{"formula": "ZrO2(-111) (monoclinic, hydroxylated, bridging OH at 4.5 nm⁻²)", "case": "surface Zr atom (bonded to 6 O, and to N of the adsorbate; 1.7 Å below the adsorbate-free surface's top heavy atom) beside the adsorbed product of the step OH* + aniline → NHPh* + H2O, surface coverage 0.75 nm⁻²", "xc": "r²SCAN+rVV10", "remark": "the product may have lower forms", "distance from Zr to its nearest bonded O neighbour [Å]": 2.09, "largest bonded Zr–O distance [Å]": 2.35, "distance from surface Zr to the bonded N atom of the adsorbate [Å]": 2.17}